Q: What does r2SCAN+U give for LaMn3Cr4O12 (Im-3)?
A: The compression modulus is 218 GPa.

Task: estimate the r2SCAN meta-GGA result for CuAu-type NiPt.
Answer: compression modulus 234 GPa